Calculated properties

| crystal | symmetry | case | functional | ΔE_f [eV atom⁻¹] | expt. |
|---|---|---|---|---|---|
| triclinic Ga9Na7S16 | P1 | - | r2SCAN+rVV10 | -1.06 | - |
| triclinic WHf6CaO16 | P1 | spin-unpolarized | DFT-r2SCAN | -3.51 | - |
| trigonal GdW3N72 | P3 | - | r2SCAN+rVV10 | 0.55 | - |
| Mg15PdHf16N32 | I-4m2 | - | DFT-r2SCAN | -1.62 | - |
| monoclinic VTlO3 | P2_1/c | - | DFT-r2SCAN | -2.10 | - |
| Ga(NH3)(NH2)F2 | Aem2 | - | r2SCAN+rVV10 | -1.10 | - |
| tetragonal Pt4Sc5Ba2Sb5S2 | I-4m2 | - | DFT-r2SCAN | -1.48 | - |
| Tm2Be2O5 | P-1 | - | DFT-r2SCAN | -3.44 | - |
| MAB phase AlMo2B2 | Cmmm | - | DFT-PBEsol | -0.50 | - |
| antiperovskite Mg3AsN | - | - | DFT-r2SCAN | -0.89 | - |
| monoclinic GaS | C2/c | - | r2SCAN+rVV10 | -0.54 | GaS (P63/mmc): formation enthalpy = -209.3 kJ/mol (298 K) |
| stannite ZnCu2SiSe4 | - | - | DFT-r2SCAN | -0.49 | - |
| CsSc9Se12 | P31m | - | DFT-r2SCAN | -1.90 | - |
| orthorhombic In2S3 | Cmc2_1 | - | r2SCAN+rVV10 | -0.75 | In2S3 (I41/amd): formation enthalpy = -355.6 kJ/mol, or -0.7371 eV/atom (298 K) |
| monoclinic WMgN2 | P2_1/m | - | DFT-HSE06 | -0.68 | - |
| VNiSi | P4/nmm | - | DFT-r2SCAN | -0.57 | - |